Computed values

crystal  symmetry  system  method  remark  result
NaCa2AgBr6  R3  -  r2SCAN meta-GGA  -  volume per atom 30.4 Å3/atom
CsH2N  Cm, #8  +2% (100) biaxial strain, out-of-plane dimension fixed  PET-MAD-S 1.6 (machine-learned potential)  doubtful: it relaxed to a cell whose proportions differ from the given one's by over 8%  frequency of the lowest Γ-point optical mode (negative values denote imaginary frequencies) 43.43 cm^-1
AuCu2VSe4  P-42m, #111  -  HISS+SOC  -  volume per atom 24.1 Å3/atom
RhPt  P4/mmm, #123  -  r2SCAN meta-GGA  -  mean density of states in a window of roughly ±0.2 eV centred on EF 1.704 states/eV per atom; Drude plasma energy ħω_p averaged over directions 9.130 eV; in-plane Drude plasma frequency 9.030 eV; free-carrier plasma energy in the c direction 9.327 eV; direction-averaged resistivity scaling figure of merit (ρ0λ) 3.317 10⁻¹⁶ Ω m²; basal-plane resistivity scaling figure of merit (ρ0λ) 3.372 10⁻¹⁶ Ω m²
CaAsH  P21/m, #11  fixed SrAsH cell  GW (G₀W₀@r2SCAN)  -  calculated minimum direct band gap 2.301 eV
Cd3Hg2S5  R3m, #160  -2% uniaxial strain parallel to [0001]  SevenNet-l3i5+D3(BJ) (machine-learned potential)  without LO-TO splitting  highest optical phonon frequency at Γ 288 cm^-1
Na2H4O2BrI  Pmm2, #25  -  r2SCAN meta-GGA  -  highest Gamma-point phonon wavenumber of the calculated cell 3616 cm^-1
Pt3RhCu2Al6  I4mm  -  r2SCAN meta-GGA  -  volume per atom 13.8 Å3/atom
InGaAlAs3  P3m1, #156  -  PET-OMat-S (machine-learned potential)  -  volume per atom 25.6 Å3/atom
Ca4SbTe2Cl  I4/mmm, #139  -  DFT-LDA  -  calculated electronic band gap 1.17 eV
Bi5SbWO12  P1, #1  +4.5% (010) biaxial strain, out-of-plane dimension fixed  GGA-PBEsol  -  E_strain 25.98 meV/atom; direction-averaged in-plane stress σip (positive for tension) 4.919 GPa
FrNa2AsTe4  I-42m, #121  -  HSE06 hybrid DFT  -  calculated minimum direct band gap 1.170 eV
Sc2NiAg  P4/mmm, #123  -  r2SCAN meta-GGA  -  mean density of states in a window of roughly ±0.2 eV centred on EF 0.721 states/eV per atom; average band velocity magnitude at EF 4.736 10⁵ m/s
Cu3ScIn2O6  C2/m, #12  -  r2SCAN meta-GGA  -  calculated electronic band gap 1.37 eV
AgCd2InS4  I-42m, #121  fixed AgZn2InS4 cell  HSE06 hybrid DFT  -  calculated minimum direct band gap 2.043 eV
NaH2N  P-421m, #113  -1.5% (001) biaxial strain, out-of-plane dimension fixed  HSE06+D3  -  frequency of the lowest Γ-point optical mode (negative values denote imaginary frequencies) 146.3 cm^-1